First-principles data

[ωB97X-D3(BJ)] reaction of Sb(N(CH₃)₂)3 with BH₃ in the gas phase to give SbH(N(CH₃)₂)2 and BH₂N(CH₃)₂: reacting Sb-N bond length in reactant 1 = 2.01 angstrom, Mayer bond order of the reacting Sb-N bond in the first reactant = 0.89, Sb Hirshfeld charge (first reactant) = 0.45 e, second reactant's reacting B–H bond length = 1.20 angstrom, BO_Mayer(B–H) of the reacting bond in reactant 2 = 0.98, boron partial charge in reactant 2 (Hirshfeld scheme) = 0.18 e